RPBE run on interstitial H at the metastable form of the Σ5 (310)[001] symmetric tilt grain boundary in θ-CuAl2, 0.91 nm² per solute atom (remark: not checked against measurements; a lower structure may exist) finished: Rice-Wang change in the work of separation per solute atom (negative if embrittling) (solute at its most stable site on either fracture surface) = -0.45 eV